Calculated properties

Calculations on Al₇Ti₃ in C2/m with r²SCAN+rVV10 yield an electronic density of states near the Fermi level (within about 0.2 eV) of 0.444 states/eV per atom.